DFT results

At the r²SCAN on HSE06 geometries level, Mg_In-Vac_P in InP (charge +1, spin 1/2, about C3v symmetry, nucleus: P with 4 In at 2.52 to 2.59 Å, 2.52 Å from the atom with the most spin, mean of 3 alike) (remark: this charge is never the stable one; the isotropic part lacks core polarization) shows an isotropic ³¹P hyperfine coupling a of 20.5 MHz and an axial ³¹P hyperfine coupling b (A∥ = a + 2b) of 10.3 MHz.